Simulation summary

compound & case & functional & remark & result \\
\hline
a-Ta$_2$O$_5$ with OH coverage of 4.7 nm⁻² & surface O atom (bonded to 2 Ta, and to Al of the adsorbate; 1.9 Å below the adsorbate-free surface's top heavy atom) beside the adsorbed product of the step O-H* + AlMe2Cl → O-AlMeCl* + CH4, adsorbate coverage of 0.79 per nm² & r2SCAN ΔSCF on r2SCAN+rVV10 geometries & its lab check passed, but had no case like this; one small patch, and a learned potential made the glass; the surface is metastable, as it has a lower form; the product may have lower forms & core-level O 1s binding energy (from the vacuum level of the adsorbate-free surface, calibrated to one measured line) 535.25 eV; core-level O 1s binding-energy shift (relative to the substrate's own line) 0.02 eV; initial-state part of the O 1s shift (relative to the substrate's own line) -0.37 eV; final-state (screening) part of the O 1s shift (relative to the substrate's own line) 0.39 eV \\
clean (001) face of HfO$_2$ in the monoclinic phase & surface O atom (bonded to 2 Hf, and to Zn of the adsorbate; level with the adsorbate-free surface's top heavy atom; one of 2 alike) beside intact adsorbed ZnEt2, adsorbate coverage of 0.95 per nm² & HSE06 ΔSCF on r2SCAN+rVV10 geometries & its lab check passed, but had no case like this; the surface is metastable, as it has a lower form & core-level O 1s binding energy (from the vacuum level of the adsorbate-free surface, calibrated to one measured line) 535.33 eV; core-level O 1s binding-energy shift (relative to the substrate's own line) -0.71 eV \\